Computed values

## Sr2SeSO2 (space group Cc)
DFT-LDA results
remark: doubtful: it includes the strain energy of another functional's geometry
configurational energy (R3m ordering taken as zero): -25.38 meV per atom

## Zn2SSe (space group F-43m)
Stillinger-Weber (force field) results
configurational energy (R3m ordering taken as zero): 0.202 meV per atom

## Al2PAs (space group F-43m)
r2SCAN meta-GGA results
remark: doubtful: it includes the strain energy of another functional's geometry
configurational energy (R3m ordering taken as zero): -0.006 meV per atom

## Al2NP (space group R3m), Pm order with 50% unlike pairs
r2SCAN meta-GGA results
remark: doubtful: it includes the strain energy of another functional's geometry
configurational energy (R3m ordering taken as zero): 0.005 meV per atom

## Bi3Sb5 (space group Cm), Cm order with 42% unlike pairs
PBE0 results
remark: doubtful: it includes the strain energy of another functional's geometry
configurational energy (R3m ordering taken as zero): 4.354 meV per atom

## Li2GaAlGe2 (space group F-43m)
PBE+D3 results
remark: doubtful: it includes the strain energy of another functional's geometry
configurational energy (R3m ordering taken as zero): -0.043 meV per atom

## GaAlAs2 (space group F-43m)
GFN1-xTB (tight binding) results
configurational energy (R3m ordering taken as zero): 0.060 meV per atom

## lithium gallium diselenide (space group P-4m2), Pm order with 67% unlike pairs
PBEsol+D3(BJ) results
remark: doubtful: it includes the strain energy of another functional's geometry
configurational energy (R3m ordering taken as zero): -86.42 meV per atom

## B2NP (space group P-4m2), Pm order with 67% unlike pairs
revPBE results
remark: doubtful: it includes the strain energy of another functional's geometry
configurational energy (R3m ordering taken as zero): -23.52 meV per atom

## GaAl3As3Sb (space group Ima2)
vdW-DF-cx results
remark: doubtful: it includes the strain energy of another functional's geometry
configurational energy (R3m ordering taken as zero): 2.843 meV per atom

## SbAs (space group C2)
DFT-LDA results
remark: doubtful: it includes the strain energy of another functional's geometry
configurational energy (R3m ordering taken as zero): 56.06 meV per atom

## Cd2SeTe (space group Ima2)
PET-MAD-S 1.6+D3(BJ) (machine-learned potential) results
configurational energy (R3m ordering taken as zero): -2.530 meV per atom